compound & case & functional & remark & net growth per cycle (GPC) of Rh at 300 °C [atoms/nm²] & net growth per cycle (GPC) of Rh at 400 °C [atoms/nm²] \\
\hline
thermal ALD of Rh on Rh(111) using Rh(C$_{2}$H$_{4}$)$_{2}$(acac) and H$_{2}$O & doses: 10 Pa for 2 s then 100 Pa for 10 s, with 5 s purges, acac: acetylacetonate & a mean-field microkinetic model on rev-vdW-DF2 (worse than guessing on published processes) & this model missed its lab check; the model has no sink for the precursor's carbon, so any that stays limits growth; self-limited growth & 2.0 & 3.2 \\